Q: What does MACE-MPA-0 (machine-learned potential) give for intermetallic Y8CoAg2 (C2/m, no. 12) (+1.5% axial strain along [001] at fixed cross-section)?
A: The energy difference ΔE with respect to the unstrained lattice is 1.433 meV/atom and the uniaxial stress σ (positive in tension) is 1.116 GPa.

Q: What does PBEsol give for Ge3SeTe2 (Pmmn, no. 59) (-2.4% uniaxial deformation along [100])?
A: The energy difference ΔE with respect to the unstrained lattice is 4.072 meV/atom and the uniaxial stress σ (positive in tension) is -2.142 GPa.

Q: What does MACE-MPA-0 (machine-learned potential) give for barium platinum copper antimonide (Ba2PtCuSb2) (P-6m2, no. 187) (+3% biaxial strain in (0001), no Poisson relaxation)?
A: The energy difference ΔE with respect to the unstrained lattice is 22.97 meV/atom and the average in-plane normal stress (+ tensile, − compressive) is 3.739 GPa.

Task: estimate the SG4 result for ordered Sn0.5Si6.5Pb (P-42m, no. 111) (ε_biax = +1.2% in the (001) plane).
Answer: energy difference ΔE with respect to the unstrained lattice 2.519 meV/atom and average in-plane normal stress (+ tensile, − compressive) 1.478 GPa